{"formula": "amorphous InGaZnO4 quenched at 270 K/ps", "case": "Ga atom (bonded to 4 O; to 5 O without the defect; 2.32 Å from the defect) at an O vacancy (charge +2; the missing O was bonded to 3 In and 1 Ga; nearest metals In at 2.2 Å, In at 2.3 Å, Ga at 2.3 Å, In at 2.7 Å and In at 3.4 Å)", "xc": "r2SCAN", "remark": "not checked against measurements; a learned potential made the glass; the structure isn't a minimum in HSE06; without the cell's charged background, about 0.2 eV higher per unit of positive charge; with the core hole its sign may differ", "initial-state Ga 1s binding energy relative to the average for gallium in the defect-free film [eV]": 0.56, "defect-induced initial-state shift in the Ga 1s binding energy of the same atom [eV]": 0.58}
{"formula": "the reaction Co(CH2CHCH2)(CO)3* → Co(CO)3* + CH2CHCH2* on Al/Co-terminated CoAl(110)", "xc": "RPBE//rev-vdW-DF2", "remark": "the program warned about an electronic state", "energy of the activated complex relative to the reactant in the gas phase [eV]": 1.19}
{"formula": "freestanding (010)-oriented antipolar Pbca HfO2 thin film with a thickness of 6 cation layers", "case": "top and bottom surfaces each with 5 H2O added per 50 Å², Miller indices of the 10.0 × 5.2 × 5.0 Å cell", "xc": "r²SCAN on r²SCAN+rVV10 geometries", "remark": "not checked against measurements", "excess energy over the bulk monoclinic (P21/c) polymorph and free H2O molecules at 0 K [meV per cation]": -34.1, "E_rel of the parent crystal (reference: bulk monoclinic P21/c) [meV per cation]": 44.1}
{"formula": "WSi2", "sg": "I4/mmm", "case": "C11b structure, (011)[100] shear, all other stress components relaxed", "xc": "r2SCAN", "remark": "past the first instability in r2SCAN", "volume strain εV under 17.5% applied shear strain [%]": 3.3, "volume strain εV under 19.2% applied shear strain [%]": 4.2, "volume strain εV under 21% applied shear strain [%]": 5.2}
{"formula": "OH-terminated disordered RuO2 layer on Ru(0001) at 3.8 OH/nm², modelling native ruthenium oxide", "case": "reaction MoCl5 → MoCl4* + Cl*, 1.57 nm² surface unit cell", "xc": "r²SCAN+rVV10", "remark": "this method missed its lab check on barriers; a lower path may exist; includes a change of the surface's moments; includes a rearrangement of the surface; one patch of a glass that a learned potential made; other bonds change too", "reaction barrier from the adsorbed state [eV]": 0.44}
{"formula": "non-crystalline Ga-Zn oxide of metal composition Ga:Zn = 1:1", "case": "Ga atom (bonded to 4 O; 3.68 Å from the defect) at an O vacancy (charge 0; the missing O was bonded to 1 Ga and 2 Zn; nearest metals Ga at 1.4 Å, Zn at 1.6 Å, Zn at 2.2 Å, Ga at 3.1 Å and Ga at 3.5 Å)", "xc": "LAK on r²SCAN geometries", "remark": "such values missed their lab check; a learned potential made the glass", "NQCC C_Q for Ga-71 [MHz]": -22.9}
{"formula": "solid La(C5H5)3", "case": "molecules joined by long bonds, space group P21/c, 8 formula units per primitive cell, hypothetical packing copied from the Ho analogue", "xc": "r²SCAN+rVV10//rev-vdW-DF2", "remark": "the same calculation in rev-vdW-DF2 missed its lab check on differences between like compounds", "magnitude of the static lattice energy (vibrations neglected) [kJ mol⁻¹]": 159.4, "subl. enthalpy (298 K, ΔE_static − 2RT approximation) [kJ mol⁻¹]": 154.4}
{"formula": "freestanding (-111)-oriented monoclinic ZrO2 (P21/c) thin film with a thickness of 6 cation layers", "case": "2 Zr replaced by Gd in the middle of the film, with 1 O vacancy, per 44 Å² cell, no adsorbates", "xc": "PBEsol on r²SCAN+rVV10 geometries", "remark": "not checked against measurements", "doping reaction energy (reactant: bixbyite Gd2O3, by-product: monoclinic ZrO2) [eV per Gd]": 0.639, "magnitude of the dopant-induced change in the vacuum potential step across the slab [eV]": 0.41}
{"formula": "intergranular diffusion of S along the Σ9 (221)[1-10] symmetric tilt boundary in fcc Ag", "xc": "RPBE", "remark": "the same calculation in r2SCAN missed its lab check", "substitutional sulfur energy relative to the most stable sulfur state there [eV]": 0.00, "energy of substitutional S paired with an Ag-site vacancy, relative to the lowest-energy S state there [eV]": 0.19, "excess energy of interstitial or interstitialcy S over the most favorable S state there [eV]": 0.12}
{"formula": "bare (0001)-oriented ruthenium surface", "case": "ordered monolayer of the carboxylic acid C7H6O2 (R-COOH → RCOO* + ½ H2, R = phenyl)", "xc": "r²SCAN+rVV10 on rev-vdW-DF2 geometries", "remark": "not checked against measurements; a small difference, which magnifies errors", "energy change per molecule added on taking the packing density from 3.17 to 3.97 per nm² (negative if energy is released) [eV]": -2.5, "energy change per molecule added on taking the packing density from 3.97 to 4.54 per nm² (negative if energy is released) [eV]": -1.7}
{"formula": "clean α-Al2O3(0001)", "case": "C atom (in C4H10Ga; bonded to 3 H and C; C-C 1.54 Å) of reacted GaEt3 (split into C4H10Ga (on Al and O) and C2H5 (on Al)), at a coverage of 0.73/nm²", "xc": "r²SCAN on r²SCAN+rVV10 geometries", "remark": "other products may be lower", "ground-state q_Bader(C) [e]": 0.01, "Bader charge of C with the core hole (hole charge included) [e]": -1.09, "number of electrons gained by the adsorbate on core-hole formation from Bader analysis, which overestimates the charge transfer": 0.13}
{"formula": "hexagonal La2O3", "sg": "P-3m1", "case": "lanthanum-site scandium, lowest-energy configuration for each charge state", "xc": "HSE06", "remark": "not checked against measurements", "charge-state transition level (0/-1) referenced to the VBM [eV]": 4.92, "pressure coefficient of the (0/-1) transition level relative to the valence band maximum [meV/GPa]": 14, "d(EC − ET)/dp, 0/-1 level [meV/GPa]": -9}
{"formula": "clean anatase TiO2 (101) slab", "case": "etch step CCl4(g) → CCl3 (near the surface, with no covalent bond to it) + Cl (on 1 Ti), where the CCl3 is held as a cation (CCl4 breaking its C-Cl bond), surface unit cell of 1.16 nm²", "xc": "transition-state theory on RPBE//r²SCAN+rVV10", "remark": "not checked against measurements; the saddle may be that of another motion", "log10 r (r in s⁻¹ per free site) from the gas phase at 1 Torr, 25 °C": -28.4, "log10 r (r in s⁻¹ per free site) from the gas phase at 1 Torr, 250 °C": -15.2, "log10 r (r in s⁻¹ per free site) from the gas phase at 1 Torr, 600 °C": -8.0}
{"formula": "an isolated pair of neutral Zn and Cd atoms", "case": "lowest electronic state found, relative to the separate atoms", "xc": "scalar-relativistic ωB97M-V", "remark": "not checked against measurements", "E_int at R = 0.35 Å [eV]": 6008.3, "E_int at R = 0.4 Å [eV]": 4191.9, "E_int at R = 0.45 Å [eV]": 3026.4, "E_int at R = 0.5 Å [eV]": 2163.7, "E_int at R = 0.6 Å [eV]": 1146.4, "E_int at R = 0.7 Å [eV]": 661.6}
{"formula": "beta-Si3N4", "case": "nitrogen-site sulfur, on N bonded to 3 Si at 1.74 Å on average, magnetization 0 μB per cell at charge -1 and 1 μB per cell at charge -2, not the lowest-energy form at charge -1", "xc": "HISS", "remark": "it has rearranged away from the named sites; one charge is never the lowest (negative U); such barriers missed their lab check, and real ones can be far lower", "classical barrier to electron trapping by the defect in charge state -1, from configuration-coordinate curves [eV]": 0.03, "Eb (Marcus), electron capture, q = -1 [eV]": 0.02}
{"formula": "gas-phase dissociative electron attachment e⁻ + Rh(hfac)(CO)2 → Rh(CO)2⁻ + hfac", "case": "hfac: hexafluoroacetylacetonato", "xc": "ωB97M-V//ωB97X-D3(BJ)", "remark": "not checked against measurements", "0 K thermochemical limit for the reaction [eV]": 2.57}